MgCdZn2O4 [Pm], +3% biaxial strain in the (100) plane, other dimensions held by HSE06@PBE → computed smallest direct gap 2.187 eV